zinc-blende InP in F-43m, interstitial N; r2SCAN, against HSE06's band edges; donor depth below E$_c$ 0.89 eV; acceptor ionization energy ΔE$_A$ from the valence band edge 1.19 eV; deepest defect level measured from the nearest band edge 0.46 eV